Computed values

Compound; Symmetry; Case; Method; Remark; E_surf [J m-2]
chromium titanium zirconium nitride CrTiZrN₃; #107; (110) slab, d_slab = 4.3 Å; r2SCAN+rVV10; doubtful: it includes the strain energy of another functional's geometry; 1.59